With WC, we obtain for a (1 1 0)-oriented surface of Heusler TaCo2Ga (6.2 Å thin film) (remark: doubtful: it includes the strain energy of another functional's geometry) a surface energy of 2.50 J/m2.
With AM05, we obtain for a (11-20)-oriented surface of CaMg2PBi (space group No. 156) (6.7 Å thin film) (remark: doubtful: it includes the strain energy of another functional's geometry) a surface energy of 0.71 J/m2.
Calculations on VPd (space group Pnma) with HSE yield a computed band gap of 0.00 eV.
With r²SCAN, we obtain for the point defect Sb_Nb in delta′-niobium nitride (space group No. 194) (1 out of 18) a lattice constant a of 2.982 Å, a lattice constant c of 5.635 Å, a mean distance from the doped site to its 6 nearest neighbours of 2.378 Å and a change in volume per atom of 1.786 %.